First-principles data

gas-phase dissociative electron attachment e⁻ + SnMe(NH2)2 → SnMe(NH2) + NH2⁻
functional: ωB97M-V//ωB97X-D3(BJ)
remark: not checked against measurements
thermodynamic energy threshold E_thr at 0 K: 0.93 eV

the gas-phase dissociative electron attachment e⁻ + AlMe3(thf) → AlMe2(thf) + CH3⁻, thf: tetrahydrofuran
functional: PBE0-D3(BJ)//ωB97X-D3(BJ)
remark: not checked against measurements
thermodynamic energy threshold E_thr at 0 K: 3.59 eV

gas-phase ion-pair dissociation e⁻ + RuH(CO)₃ → Ru(CO)₃⁺ + H⁻ + e⁻
functional: r2SCAN-D4//ωB97X-D3(BJ)
remark: not checked against measurements
thermodynamic energy threshold E_thr at 0 K: 9.59 eV

the gas-phase ion-pair formation e⁻ + Sn(OH)(dmamp) → Sn(dmamp)⁺ + OH⁻ + e⁻, dmamp: 1-dimethylamino-2-methyl-2-propoxo
functional: B2GP-PLYP-D3(BJ)//ωB97X-D3(BJ)
remark: not checked against measurements
thermodynamic energy threshold E_thr at 0 K: 7.68 eV

gas-phase electron–MoSF₃ collision process yielding the MoF₃⁺ fragment ion, a neutral S atom and 2 free electrons
functional: PBE0-D3(BJ)//ωB97X-D3(BJ)
remark: not checked against measurements
thermodynamic energy threshold E_thr at 0 K: 13.31 eV

gas-phase electron-impact dissociative ionization RhH(PF₃)₂ + e⁻ → H⁺ + Rh(PF₃)₂ + 2e⁻
functional: B2GP-PLYP-D3(BJ)//ωB97X-D3(BJ)
remark: not checked against measurements
thermodynamic energy threshold E_thr at 0 K: 16.30 eV

gas-phase dissociative ionization e⁻ + Mo(O)EtCl → MoEtCl⁺ + O + 2 e⁻
functional: B2GP-PLYP-D3(BJ)//ωB97X-D3(BJ)
remark: not checked against measurements; a ground state's spin is unsure
thermodynamic energy threshold E_thr at 0 K: 14.23 eV

gas-phase dissociative electron attachment e⁻ + PdCp → Pd + Cp⁻
functional: PBE0-D3(BJ)//ωB97X-D3(BJ)
remark: not checked against measurements; a structure keeps a stray imaginary mode
thermodynamic energy threshold E_thr at 0 K: 0.13 eV

gas-phase dissociative electron attachment e⁻ + Cu(OEt) → Cu + OEt⁻
functional: B2GP-PLYP-D3(BJ)//ωB97X-D3(BJ)
remark: not checked against measurements
thermodynamic energy threshold E_thr at 0 K: 0.93 eV

gas-phase dissociative ionization e⁻ + SiPh(OMe)2 → SiPh(OMe) + OCH3⁺ (rearranged) + 2 e⁻
functional: r2SCAN-D4//ωB97X-D3(BJ)
remark: not checked against measurements
thermodynamic energy threshold E_thr at 0 K: 10.74 eV

gas-phase ion-pair formation e⁻ + NiH(dmap) → Ni(dmap)⁺ + H⁻ + e⁻, dmap: 1-dimethylamino-2-propoxo
functional: ωB97M-V//ωB97X-D3(BJ)
remark: not checked against measurements
thermodynamic energy threshold E_thr at 0 K: 8.49 eV

gas-phase dissociative ionization e⁻ + GaH3(PMe3) → GaH3⁺ (as loosely held pieces) + PMe3 + 2 e⁻
functional: PBE0-D3(BJ)//ωB97X-D3(BJ)
remark: not checked against measurements
thermodynamic energy threshold E_thr at 0 K: 11.20 eV

gas-phase dissociative electron attachment e⁻ + TiMeF2 → TiF2 + CH3⁻
functional: ωB97M-V//ωB97X-D3(BJ)
remark: not checked against measurements
thermodynamic energy threshold E_thr at 0 K: 2.72 eV

the gas-phase ion-pair formation e⁻ + TaF3Cl2 → TaF2Cl2⁺ + F⁻ + e⁻
functional: ωB97M-V//ωB97X-D3(BJ)
remark: not checked against measurements
thermodynamic energy threshold E_thr at 0 K: 9.77 eV

gas-phase ion-pair formation e⁻ + AlCl3(NMe3) → AlCl2(NMe3)⁺ + Cl⁻ + e⁻
functional: r2SCAN-D4//ωB97X-D3(BJ)
remark: not checked against measurements
thermodynamic energy threshold E_thr at 0 K: 7.62 eV

gas-phase negative-ion formation process BiCl + e⁻ → Cl + Bi⁻
functional: CCSD(T)//ωB97X-D3(BJ)
remark: not checked against measurements
thermodynamic energy threshold E_thr at 0 K: 1.90 eV

gas-phase dissociative ionization e⁻ + ZnMe(NMe2) → ZnMe⁺ + NMe2 + 2 e⁻
functional: PBE0-D3(BJ)//ωB97X-D3(BJ)
remark: not checked against measurements
thermodynamic energy threshold E_thr at 0 K: 10.10 eV

O⁻ formation from gaseous CF₃CO by electron-induced ion-pair dissociation, leaving a rearranged CF₃C⁺ fragment, parent molecule: trifluoroacetyl radical
functional: PBE0-D3(BJ)//ωB97X-D3(BJ)
remark: not checked against measurements
thermodynamic energy threshold E_thr at 0 K: 15.10 eV

gas-phase dissociative ionization e⁻ + SnMe3(SiMe3) → SnMe2(SiMe3) + CH3⁺ + 2 e⁻
functional: PBE0-D3(BJ)//ωB97X-D3(BJ)
remark: not checked against measurements
thermodynamic energy threshold E_thr at 0 K: 12.78 eV

gas-phase ion-pair formation e⁻ + Ga(tBu)2 → Ga(tBu)⁺ + tBu⁻ + e⁻
functional: PBE0-D3(BJ)//ωB97X-D3(BJ)
remark: not checked against measurements
thermodynamic energy threshold E_thr at 0 K: 7.85 eV

reaction ZnClI(g) + e⁻ → ZnI(g) + Cl⁻(g)
functional: ωB97M-V//ωB97X-D3(BJ)
remark: not checked against measurements
thermodynamic energy threshold E_thr at 0 K: 0.75 eV

gas-phase dissociative electron attachment e⁻ + ZnMe(O2CH) → ZnMe⁻ + O2CH
functional: ωB97M-V//ωB97X-D3(BJ)
remark: not checked against measurements
thermodynamic energy threshold E_thr at 0 K: 3.87 eV

the gas-phase dissociative ionization e⁻ + Ta(NtBu)(NEtMe)3 → Ta(NEtMe)3 + NtBu⁺ (rearranged) + 2 e⁻
functional: PBE0-D3(BJ)//ωB97X-D3(BJ)
remark: not checked against measurements
thermodynamic energy threshold E_thr at 0 K: 12.12 eV

the gas-phase dissociative ionization e⁻ + MoCpCl2 → MoCl2⁺ + Cp + 2 e⁻
functional: B2GP-PLYP-D3(BJ)//ωB97X-D3(BJ)
remark: not checked against measurements
thermodynamic energy threshold E_thr at 0 K: 12.52 eV

gas-phase dissociative electron attachment e⁻ + AlMe2(tBu) → AlMe(tBu)⁻ + CH3
functional: CCSD(T)//ωB97X-D3(BJ)
remark: not checked against measurements
thermodynamic energy threshold E_thr at 0 K: 2.37 eV

gas-phase ion-pair dissociation e⁻ + SnHI → SnI⁺ + H⁻ + e⁻
functional: CCSD(T)//ωB97X-D3(BJ)
remark: not checked against measurements
thermodynamic energy threshold E_thr at 0 K: 8.73 eV

gas-phase ion-pair formation e⁻ + GaMe(OAc) → Ga(OAc)⁺ + CH3⁻ + e⁻
functional: PBE0-D3(BJ)//ωB97X-D3(BJ)
remark: not checked against measurements
thermodynamic energy threshold E_thr at 0 K: 10.01 eV

gas-phase electron-impact dissociative ionization C₂H₅I + e⁻ → H⁺ + CH₃CHI + 2e⁻, parent molecule: iodoethane
functional: r2SCAN-D4//ωB97X-D3(BJ)
thermodynamic energy threshold E_thr at 0 K: 17.54 eV

the gas-phase dissociative ionization e⁻ + Mn(OAc)2 → Mn(OAc) + OAc⁺ (rearranged) + 2 e⁻
functional: ωB97M-V//ωB97X-D3(BJ)
remark: not checked against measurements
thermodynamic energy threshold E_thr at 0 K: 12.59 eV

gas-phase dissociative electron attachment e⁻ + GeMe(OMe) → GeMe + OCH3⁻
functional: r2SCAN-D4//ωB97X-D3(BJ)
remark: not checked against measurements
thermodynamic energy threshold E_thr at 0 K: 2.32 eV

gas-phase dissociative ionization e⁻ + GaMe(NiPr2) → GaMe + NiPr2⁺ (rearranged) + 2 e⁻
functional: B2GP-PLYP-D3(BJ)//ωB97X-D3(BJ)
remark: not checked against measurements
thermodynamic energy threshold E_thr at 0 K: 6.65 eV

gas-phase ion-pair formation e⁻ + Sn(tBu)(NMe2) → Sn(tBu)⁺ + NMe2⁻ + e⁻
functional: PBE0-D3(BJ)//ωB97X-D3(BJ)
remark: not checked against measurements
thermodynamic energy threshold E_thr at 0 K: 8.62 eV